Simulation summary

diamond cubic Si [Fd-3m], Pd on Si's site, net spin 1 μB at charge +1 and 0 μB at charge 0 by DD-r2SCAN (remark: the spin is unsure; such values missed their lab check) → vertical emission energy for radiative capture of an electron by the defect in charge state +1 0.61 eV, vertical absorption energy for exciting an electron from the defect at charge 0 to the conduction band 0.95 eV, vertical PL energy, valence band hole captured by the defect at q = 0 0.20 eV, vertical optical transition energy for hole ionization at q = +1 0.54 eV